Calculated properties

LAK on r2SCAN geometries gives a Ga atom (bonded to 5 O; 3.94 Å from the defect) at interstitial H (charge +1; as a hydroxyl; nearest metals Zn at 2.3 Å, Zn at 2.4 Å, Zn at 2.5 Å, In at 2.5 Å and In at 2.7 Å) in InGaZnO<sub>4</sub> in the amorphous state (remark: such values missed their lab check; a learned potential made the glass) a quadrupole coupling C_Q of ⁷¹Ga of -18.1 MHz. r2SCAN with semicore states gives a Ga atom (bonded to 5 O at 1.81 to 2.10 Å) in Ga<sub>2</sub>O<sub>3</sub> in the amorphous state (pristine, quenched model 3) (remark: such values missed their lab check; a learned potential made the glass) a quadrupole coupling C_Q of ⁷¹Ga of -18.4 MHz. DFT (r2SCAN) predicts that a Ga atom (bonded to 4 O at 1.79 to 1.87 Å) in amorphous 2:2:1 indium-gallium-zinc oxide (pristine, quenched model 1) (remark: such values missed their lab check; a learned potential made the glass) has a quadrupole coupling C_Q of ⁷¹Ga of 14.8 MHz and a field-gradient asymmetry η of 0.82.